Calculated properties

- A-type yttrium oxide (space group P-3m1, trigonal), P dopant on an O site (6-fold site), 1 out of 18: DFT (r2SCAN) total spin moment ms of the cell 1 μB